GaAlNP (#26), (001) in-plane biaxial strain of -0.75% by RPBE+D3 → strain energy per atom 1.443 meV per atom, mean in-plane stress (negative in compression) -1.969 GPa
Eu2TmTaO6 (Fm-3m) by PBE+U → atomic volume 15 Å³ per atom
rock-salt ScN (Fm-3m), +3.38% shear strain between [110] and [001] by DFT (r2SCAN) → theoretical minimum direct band gap 1.182 eV [measured: unstrained ScN (rock-salt, Fm-3m): smallest direct gap 2.1 eV]
ordered Ge₀.₃Si₀.₇ (#160) by MACE-MPA-0 (machine-learned potential) → E_f 0.0 eV atom⁻¹